Computed values

polar orthorhombic (Pca21) HfO2 with Ba on 6.25% of the cation sites and compensating vacancies on 3.12% of the O sites, (111) film at -2% biaxial strain, one quasi-random Hf30Ba2O62 cell, single domain, axis 1 the long one and 3 along the polarization as counted from fluorite by r²SCAN+rVV10 -> clamped-ion piezoelectric constant e33 0.53 C/m², internal-strain part of the piezoelectric constant e33 -2.69 C/m², clamped-ion elastic constant C33 442 GPa
Be/Si co-substituted wurtzite GaN with cation-site fractions of 4.17% Be and 4.17% Si, stress-free, one quasi-random Ga44Be2Si2N48 cell, single domain by r²SCAN+rVV10 -> clamped-ion piezoelectric constant e33 -0.86 C/m², internal-strain part of the piezoelectric constant e33 1.61 C/m², clamped-ion elastic constant C33 476 GPa
polar orthorhombic (Pca21) Hf0.75Zr0.25O2 with Si on 6.25% of the cation sites, stress-free, one quasi-random Hf23Zr7Si2O64 cell, single domain, axis 1 the long one and 3 along the polarization as counted from fluorite by r²SCAN+rVV10 -> clamped-ion piezoelectric constant e33 0.52 C/m², internal-strain part of the piezoelectric constant e33 -2.62 C/m², clamped-ion elastic constant C33 461 GPa
wurtzite-type Zn₀.₆₇Mg₀.₃₃O containing 4.17 at.% substitutional selenium on an anion basis, stress-free, one quasi-random Zn32Mg16O46Se2 cell, single domain by r²SCAN+rVV10 -> clamped-ion piezoelectric constant e33 -0.47 C/m², internal-strain part of the piezoelectric constant e33 1.96 C/m², clamped-ion elastic constant C33 283 GPa